Simulation summary

Calculations on La2Mo2C3 [C2/m] with GAM yield a near-Fermi-level density of states (DOS, window half-width ≈ 0.2 eV) of 0.502 states/eV per atom.
With r2SCAN+rVV10, we obtain for tantalum niobium palladium telluride (TaNbPdTe6) [Cm] a near-Fermi-level density of states (DOS, window half-width ≈ 0.2 eV) of 0.273 states/eV per atom.
Calculations on CoNiV2Sb4 [P-3m1] (+1.5% biaxial strain in the (0001) plane) with r²SCAN (remark: doubtful: the average over energy may be far from the value at the Fermi level itself, and can even change the other way) yield a near-Fermi-level density of states (DOS, window half-width ≈ 0.2 eV) of 0.772 states/eV per atom.
With r2SCAN+rVV10, we obtain for NbCr3C2N2 [C2/m] a near-Fermi-level density of states (DOS, window half-width ≈ 0.2 eV) of 0.337 states/eV per atom.
Calculations on the W-Pt-Ag compound WPt4Ag3 [I4/mmm] with r²SCAN yield a near-Fermi-level density of states (DOS, window half-width ≈ 0.2 eV) of 0.469 states/eV per atom.
With vdW-DF-cx, we obtain for Zr4RhFe [I422] a near-Fermi-level density of states (DOS, window half-width ≈ 0.2 eV) of 1.009 states/eV per atom.
With PBEsol, we obtain for Sc4AsS4 [C2/m] (+4.5% [100] uniaxial strain) a near-Fermi-level density of states (DOS, window half-width ≈ 0.2 eV) of 0.267 states/eV per atom, an elastic strain energy of 11.93 meV per atom and an axial stress under uniaxial loading (tensile positive) of 4.288 GPa.
With LDA, we obtain for MnP-type vanadium monosulfide (-0.8% biaxial strain parallel to (010)) a near-Fermi-level density of states (DOS, window half-width ≈ 0.2 eV) of 0.928 states/eV per atom.
With PBEsol, we obtain for zirconium titanium niobium nitride (ZrTi2NbN4) [R3m] a near-Fermi-level density of states (DOS, window half-width ≈ 0.2 eV) of 0.427 states/eV per atom.
With SCAN, we obtain for titanium zirconium tantalum selenide (TiZrTaSe6) [P3m1] (+3% biaxial strain in (0001), no Poisson relaxation) a near-Fermi-level density of states (DOS, window half-width ≈ 0.2 eV) of 0.419 states/eV per atom.
With HSE06, we obtain for the W-Pt-Ni compound W2Pt4Ni3 [C2/m] (-1.2% [100] uniaxial strain) a near-Fermi-level density of states (DOS, window half-width ≈ 0.2 eV) of 0.347 states/eV per atom.
Calculations on the Fe-Zn compound Fe3Zn [Fm-3m] with WC yield a near-Fermi-level density of states (DOS, window half-width ≈ 0.2 eV) of 1.057 states/eV per atom, an average electron speed at the Fermi level of 1.937 10⁵ m/s, a spin polarisation near the Fermi level of -56.55 % and a max. atomic spin moment m_s of 2.293 Bohr magnetons.
Calculations on the Ti-Ru-Al compound TiRu4Al3 [P4/mmm] with BLYP yield a near-Fermi-level density of states (DOS, window half-width ≈ 0.2 eV) of 0.722 states/eV per atom.
With optB86b-vdW, we obtain for the Co-Ni compound CoNi5 [P4/mmm] a near-Fermi-level density of states (DOS, window half-width ≈ 0.2 eV) of 1.383 states/eV per atom, a spin polarisation near the Fermi level of -75.80 % and a max. atomic spin moment m_s of 1.655 Bohr magnetons.
With r²SCAN, we obtain for lead tin mercury selenide (PbSnHg2Se4) [R3m] a near-Fermi-level density of states (DOS, window half-width ≈ 0.2 eV) of 0.197 states/eV per atom.
With SCAN+rVV10, we obtain for titanium tin tantalum selenide (TiSnTaSe6) [P3m1] a near-Fermi-level density of states (DOS, window half-width ≈ 0.2 eV) of 0.318 states/eV per atom.